First-principles data

When C on Si's site with added H near the interface of SiO2 on the polar faces of 4H-SiC (1.4 Å into the 4H-SiC from interface 2, the C face, (000-1), of 4H-SiC against SiO2) is calculated with r2SCAN meta-GGA (remark: one site in one model; not checked against measurements), the E_bind of H (isolated-atom reference, positive = stable against loss of the atom), same charge +1 with and without the atom is 3.32 eV, the E_bind of H (isolated-atom reference, positive = stable against loss of the atom), same charge 0 with and without the atom is 1.81 eV, the E_bind of H (isolated-atom reference, positive = stable against loss of the atom), same charge -1 with and without the atom is 2.50 eV, the binding energy with respect to free atomic hydrogen for a mid-gap Fermi level in 4H-SiC (positive means favourable) is 1.81 eV and the Eb vs. free H atom (EF = Ec of 4H-SiC, > 0 if bound) is 2.10 eV.